optPBE-vdW run on orthorhombic SiS2, -1.5% [100] uniaxial strain finished: lowest zone-centre optic mode frequency (negative when imaginary) = 81.53 cm⁻¹